Computed values

DD-r2SCANH+SOC gives Rb$_2$KAu$_3$Bi$_2$ (R$\bar{3}$m) (at p = 2 GPa) a calculated band-gap energy of 1.31 eV.
LDA+SOC predicts that SrAl (I4/mmm) (on the lattice of BaAl) has a calculated band-gap energy of 0.00 eV.
GGA-PBEsol gives BeCd$_4$S$_5$ (I$\bar{4}$) (at p = 2 GPa) an average volume per atom of 21.4 Å3/atom.
WC predicts that BaCo2GeP (I4mm) has a density of electronic states g(E) within roughly 0.2 eV on either side of the Fermi level of 0.565 states/eV per atom.